IrCoGeSi (P21), (001)-oriented surface, thickness t = 9.6 Å
functional: GGA-PBE
E_vac − E_F: 4.47 eV

Sr2Pb2Bi3Cl3 (Cm)
functional: DFT-LDA
remark: doubtful: it includes the strain energy of another functional's geometry
enthalpy of formation: -1.12 eV atom⁻¹

Be4CuZn (F-43m), neutral missing Cu atom (v_Cu), 48-atom supercell, elemental reference states
functional: SevenNet-l3i5 (machine-learned potential)
formation energy E_f: 0.70 eV

ZnGePAs (R3m), (11-20)-oriented surface, thickness t = 4.0 Å
functional: GGA-PBE
valence band maximum below the vacuum level: 5.52 eV